At the r²SCAN-D4//ωB97X-D3(BJ) level, the gas-phase dissociative ionization e⁻ + Ru(CO)4(NCMe) → Ru(CO)3(NCMe) + CO⁺ + 2 e⁻ (NCMe: acetonitrile) (remark: not checked against measurements) shows a thermochemical threshold energy at 0 K of 15.13 eV.
At the r²SCAN-D4//ωB97X-D3(BJ) level, the gas-phase dissociative ionization e⁻ + Ru(CO)3(py) → Ru(CO)3⁺ + pyridine + 2 e⁻ (py: pyridine) (remark: not checked against measurements) shows a thermochemical threshold energy at 0 K of 9.40 eV.
According to PBE0-D3(BJ)//ωB97X-D3(BJ), the gas-phase dissociative ionization e⁻ + AlCl2(NCO) → AlCl(NCO) + Cl⁺ + 2 e⁻ (remark: not checked against measurements) has a thermochemical threshold energy at 0 K of 17.86 eV.
At the CCSD(T)//ωB97X-D3(BJ) level, the gas-phase dissociative electron attachment e⁻ + AlH2(PH3) → AlH(PH3) + H⁻ (remark: not checked against measurements) shows a thermochemical threshold energy at 0 K of 1.66 eV.
According to PBE0-D3(BJ)//ωB97X-D3(BJ), the gas-phase dissociative electron attachment e⁻ + InCl3(NH3) → InCl2(NH3) + Cl⁻ (remark: not checked against measurements) has a thermochemical threshold energy at 0 K of 0.42 eV.
At the r²SCAN-D4//ωB97X-D3(BJ) level, the gas-phase dissociative ionization e⁻ + AsO2(OH) → AsO2 + OH⁺ + 2 e⁻ (remark: not checked against measurements) shows a thermochemical threshold energy at 0 K of 15.98 eV.
According to ωB97M-V//ωB97X-D3(BJ), electron-impact ion-pair formation from gas-phase TiCl$_{3}$(OH) giving TiCl$_{2}$(OH)⁺ and Cl⁻ (remark: not checked against measurements) has a thermochemical threshold energy at 0 K of 8.80 eV.
According to CCSD(T)//ωB97X-D3(BJ), the gas-phase dissociative electron attachment e⁻ + CHF=CF → CHF + CF⁻ (parent molecule: 1,2-difluorovinyl radical) (remark: not checked against measurements) has a thermochemical threshold energy at 0 K of 3.93 eV.
According to PBE0-D3(BJ)//ωB97X-D3(BJ), the gas-phase ion-pair formation e⁻ + Ru(allyl)(CO)2 → Ru(allyl)(CO)⁻ + CO⁺ + e⁻ (remark: not checked against measurements; a ground state's spin is unsure) has a thermochemical threshold energy at 0 K of 15.22 eV.
At the B2GP-PLYP-D3(BJ)//ωB97X-D3(BJ) level, electron-impact ion-pair formation from gas-phase SiH$_{3}$(NCO) giving SiH$_{2}$(NCO)⁺ and H⁻ (remark: not checked against measurements) shows a thermochemical threshold energy at 0 K of 10.84 eV.
According to PBE0-D3(BJ)//ωB97X-D3(BJ), the gas-phase dissociative electron attachment e⁻ + GeF4(NCMe) → GeF3(NCMe)⁻ (as loosely held pieces) + F (NCMe: acetonitrile) (remark: not checked against measurements) has a thermochemical threshold energy at 0 K of 1.09 eV.
At the r²SCAN-D4//ωB97X-D3(BJ) level, electron-impact ion-pair formation from gas-phase IrOBr$_{2}$ giving IrOBr⁺ and Br⁻ (remark: not checked against measurements) shows a thermochemical threshold energy at 0 K of 9.20 eV.
According to CCSD(T)//ωB97X-D3(BJ), the gas-phase dissociative electron attachment e⁻ + AsH2(tBu) → AsH2 + tBu⁻ (remark: not checked against measurements) has a thermochemical threshold energy at 0 K of 2.45 eV.
According to CCSD(T)//ωB97X-D3(BJ), the gas-phase dissociative electron attachment e⁻ + Si(NMe2)(OH) → Si(OH) + NMe2⁻ (remark: not checked against measurements) has a thermochemical threshold energy at 0 K of 3.55 eV.
At the PBE0-D3(BJ)//ωB97X-D3(BJ) level, the electron-induced loss of a singly charged chlorine cation from gas-phase RhCl2(OH) leaving neutral RhCl(OH) and 2 free electrons (remark: not checked against measurements; a ground state's spin is unsure) shows a thermochemical threshold energy at 0 K of 15.32 eV.
According to ωB97M-V//ωB97X-D3(BJ), the gas-phase dissociative ionization e⁻ + PH2(OtBu) → PH2 + OtBu⁺ (rearranged) + 2 e⁻ (remark: not checked against measurements) has a thermochemical threshold energy at 0 K of 9.21 eV.
At the CCSD(T)//ωB97X-D3(BJ) level, electron-impact ion-pair formation from gas-phase SiH$_{2}$BrI giving SiH$_{2}$Br⁺ and I⁻ (remark: not checked against measurements) shows a thermochemical threshold energy at 0 K of 7.90 eV.
At the B2GP-PLYP-D3(BJ)//ωB97X-D3(BJ) level, the gas-phase dissociative ionization e⁻ + MoO2Cl2(SMe2) → MoO2Cl(SMe2)⁺ + Cl + 2 e⁻ (remark: not checked against measurements) shows a thermochemical threshold energy at 0 K of 10.55 eV.
At the PBE0-D3(BJ)//ωB97X-D3(BJ) level, the gas-phase DEA reaction InCl$_{2}$(NSi$_{2}$H$_{6}$) + e⁻ → InCl(NSi$_{2}$H$_{6}$) + Cl⁻ (remark: not checked against measurements) shows a thermochemical threshold energy at 0 K of 0.21 eV.
According to PBE0-D3(BJ)//ωB97X-D3(BJ), the gas-phase ion-pair formation e⁻ + Ru(acac)3 → Ru(acac)2⁺ + acac⁻ + e⁻ (acac: acetylacetonato) (remark: not checked against measurements; an electronic state is unsure) has a thermochemical threshold energy at 0 K of 6.70 eV.
According to r²SCAN-D4//ωB97X-D3(BJ), dissociative ionization of gaseous SiCl$_{2}$(C$_{2}$H$_{4}$) into SiCl(C$_{2}$H$_{4}$) + Cl⁺ + 2 e⁻ by electron impact (remark: not checked against measurements) has a thermochemical threshold energy at 0 K of 17.56 eV.
At the CCSD(T)//ωB97X-D3(BJ) level, the gas-phase dissociative ionization e⁻ + TiO(OH) → TiO⁺ + OH + 2 e⁻ (remark: not checked against measurements; some of this molecule's thresholds have a large triples correction) shows a thermochemical threshold energy at 0 K of 11.55 eV.
According to ωB97M-V//ωB97X-D3(BJ), dissociative ionization of gas-phase WF$_{2}$Cl$_{2}$ by electron impact to give WF$_{2}$Cl⁺ + Cl + 2e⁻ (remark: not checked against measurements; a ground state's spin is unsure) has a thermochemical threshold energy at 0 K of 12.15 eV.
According to CCSD(T)//ωB97X-D3(BJ), dissociative electron attachment to gas-phase In(OH)$_{2}$ producing In(OH)⁻ and OH (remark: not checked against measurements) has a thermochemical threshold energy at 0 K of 1.63 eV.
At the ωB97M-V//ωB97X-D3(BJ) level, the gas-phase dissociative ionization e⁻ + PCl2(NEt2) → PCl(NEt2) + Cl⁺ + 2 e⁻ (remark: not checked against measurements) shows a thermochemical threshold energy at 0 K of 16.56 eV.
At the ωB97M-V//ωB97X-D3(BJ) level, electron-impact ion-pair formation from gas-phase CI$_{2}$ giving CI⁺ and I⁻ (remark: not checked against measurements) shows a thermochemical threshold energy at 0 K of 7.62 eV.
At the PBE0-D3(BJ)//ωB97X-D3(BJ) level, dissociative ionization of gaseous AlClBr into AlBr + Cl⁺ + 2 e⁻ by electron impact (remark: not checked against measurements) shows a thermochemical threshold energy at 0 K of 16.10 eV.
According to CCSD(T)//ωB97X-D3(BJ), the gas-phase dissociative electron attachment e⁻ + Si(vinyl)Cl3 → Si(vinyl)Cl2 + Cl⁻ (remark: not checked against measurements) has a thermochemical threshold energy at 0 K of 1.23 eV.
At the ωB97M-V//ωB97X-D3(BJ) level, the gas-phase dissociative ionization e⁻ + GaH(OMe)2 → GaH(OMe)⁺ + OCH3 + 2 e⁻ (remark: not checked against measurements) shows a thermochemical threshold energy at 0 K of 10.86 eV.
At the PBE0-D3(BJ)//ωB97X-D3(BJ) level, non-resonant production of the fragment ion pair Al⁺ + SH⁻ by electron impact on gaseous Al(SH) (remark: not checked against measurements) shows a thermochemical threshold energy at 0 K of 7.72 eV.
According to B2GP-PLYP-D3(BJ)//ωB97X-D3(BJ), the gas-phase ion-pair formation e⁻ + TeMeCl → TeMe⁺ + Cl⁻ + e⁻ (remark: not checked against measurements) has a thermochemical threshold energy at 0 K of 7.34 eV.
At the PBE0-D3(BJ)//ωB97X-D3(BJ) level, dissociative electron attachment to gas-phase TiCl$_{3}$(NH$_{2}$) producing TiCl$_{3}$⁻ and NH$_{2}$ (remark: not checked against measurements) shows a thermochemical threshold energy at 0 K of 1.24 eV.